First-principles data

Ba3Fe2PbO9 (space group P-3m1) was studied in GGA-PBEsol (remark: not the ground state), where its magnetization M equals 0.5 μB per atom.